* self-trapped holes (a peroxide at charge +2) in amorphous InGaZnO4 of low density (5.53 g/cm³), on atoms within a few Å of an O site at the top of the valence band, originally bonded to Zn at 1.89 Å, Zn at 1.91 Å, In at 2.13 Å: DD-PBE0 (remark: a learned potential made the glass; not checked against measurements, and a related check on crystals missed; one site in one model) transition level (+2/0) below Ec 2.28 eV, transition level (+2/0) above Ev 1.21 eV